Calculated properties

| Crystal | Symmetry | Functional | Result |
|---|---|---|---|
| Ag1 O8 S2 Sn1 | #148 | r2SCAN | effective mass of holes in the a–b plane 7.0 m₀ |
| Ba2 La4 O2 Sb3 | #139 | r2SCAN+rVV10 | average interband ε₂ between 800 and 2500 nm 11 |